First-principles data

r²SCAN+rVV10 predicts that the reaction O-H* + SiMe3(NMe2) → O-SiMe2(NMe2)* + CH4 (first ligand exchange) on hydroxylated α-cristobalite SiO2(101) with 4.9 single silanols per nm² (lateral cell area of 1.63 nm²) (remark: not checked against measurements) has an energy of adsorption before reaction, with negative values for bound states of -0.98 eV, a reaction energy after desorption of the gaseous product, relative to the separated reactants of -1.87 eV, an energy of the separated products relative to the separated reactants, at the best site found of -2.06 eV, a ΔE_rxn from the separated reactants to the adsorbed products, prior to desorption of -1.97 eV and an E_des of the gaseous product of 0.10 eV.

RPBE//rev-vdW-DF2 predicts that CHC* → C2* + H* on Ru(0001) already carrying 7.9 × 10¹⁴ CO/cm² (lateral cell area: 1.02 nm²) has a reaction barrier measured from the adsorbed reactant of 1.72 eV, a reverse activation energy relative to the separately adsorbed products of 0.92 eV and a ΔE_TS relative to the clean surface (gas-phase reference for both) of 1.50 eV.

DD-r²SCAN gives an As_N-As_N pair in gallium(III) nitride (lowest-energy configuration for each charge state) (remark: not checked against measurements) a lowest principal elastic dipole moment at charge 0 (positive sign: defect expands the lattice) of 42.8 eV, a middle principal value of the elastic dipole tensor P_ij at q = 0 (positive = expands the crystal) of 43.9 eV and a largest eigenvalue of the defect force-dipole tensor at charge 0 (positive when the defect expands the lattice) of 46.4 eV.

r²SCAN+rVV10 on rescaled rev-vdW-DF2 geometries predicts that Ta(110) with one Ta atom 4.6 Å below the surface replaced by Al (remark: the same calculation in rev-vdW-DF2 missed its lab check on pure metals) has an E_f(Al_Ta) with respect to solid Al and Ta of -0.44 eV.

HSE06-D3(BJ)//r²SCAN+rVV10 predicts that the reaction SiH3Cl(g) → SiH2Cl* + H* (dissociative adsorption; SiH2Cl goes to the Si rest atom and H to the Si adatom) at an adatom and the nearest rest atom (bare Si and bare Si) on clean Si(111)-2×2 with adatoms (lateral cell size 1.54 nm²) (remark: r2SCAN+rVV10 missed its lab check on barriers) has a transition-state energy above the adsorbed reactants of 0.52 eV, a TS energy relative to isolated reactants of 0.04 eV, a reverse activation barrier E_a,r of 2.29 eV and an overall energy barrier (largest rise from any state to a subsequent one) of 0.52 eV.

DFT-r2SCAN gives an O atom (bonded to 4 In; 3.93 Å from the defect) at interstitial H (charge -1; as a hydroxyl; nearest metals In at 2.6 Å, In at 2.7 Å, In at 2.8 Å, In at 2.9 Å and In at 3.0 Å) in amorphous In2O3 (remark: such values missed their lab check; a learned potential made the glass; metals trap two of the electrons, and in HSE06 such forms are almost never as stable as charge +1; includes a lasting rearrangement of the glass) a ¹⁷O C_Q of 2.75 MHz and an electric-field-gradient (EFG) asymmetry η of 0.72.

ωB97M-V//ωB97X-D3(BJ) gives the gas-phase dissociation Ir(OAc) → Ir + OAc (remark: not checked against measurements; a ground state's spin is unsure) a dissociation energy at 0 K of 3.27 eV.

DFT-r2SCAN gives the point defect As_B in zincblende boron monoarsenide (lowest-energy configuration for each charge state) (remark: not checked against measurements) a principal value of the isotropic elastic dipole tensor, P, for q = +1 and E_F = E_VBM (positive = expansive) of 15.9 eV.